We ran HSE06-D3(BJ)//r²SCAN+rVV10 on the etch step (*Ge)GeCl3 + H2O(g) → *GeH + GeCl3(OH)(g) (H2O breaking the last Ge-Ge back bond) on H/Ge(111) at a coverage of one H on every top-layer Ge atom (lateral cell size: 1.25 nm²) (remark: its k-points omit Γ, so the gap may be too wide) and found that its lowest unoccupied orbital energy ε_LUMO of the slab relative to E_vac (post-step, any volatile product removed) is -3.05 eV.
When the reaction O-InMe(dmp)* + H2O → O-In(OH)(dmp)* + CH4 (co-reactant's ligand exchange; following O-H* + InMe2(dmp) → O-InMe(dmp)* + CH4; the grafted In is bonded to one O of the surface; dmp = 3-dimethylaminopropyl) on α-cristobalite SiO2(101) with 4.9 single silanols per nm² (1.63 nm² cell) is calculated with HSE06-D3(BJ)//r²SCAN+rVV10, the lowest unoccupied orbital energy of the slab on the vacuum scale after the step, once any gaseous product has left is -0.81 eV.